DFT results

Ca2ReO5(CN) (P1); r²SCAN+rVV10; total (electronic + ionic) dielectric constant 7
Cs2BiReO6 (R3m); r2SCAN; total (electronic + ionic) dielectric constant 49
β-Li3TaO4 (C2/c); r2SCAN; total (electronic + ionic) dielectric constant 17
Li3Br3(ClO2)2 (C2); r²SCAN+rVV10; total (electronic + ionic) dielectric constant 6